DFT results

Co1 Pt1 (Cmcm, orthorhombic); r2SCAN meta-GGA; volume magnetization μ$_{0M}$: 1.10 T; spin polarization at the Fermi level: -58 % [measured: Co1 Pt1 (P4/mmm): saturation magnetisation = 1 T (0 K, bulk)]
Y2ScFe9 (R-3m); r2SCAN meta-GGA; volume magnetization μ$_{0M}$: 1.23 T; spin polarization at the Fermi level: -45 %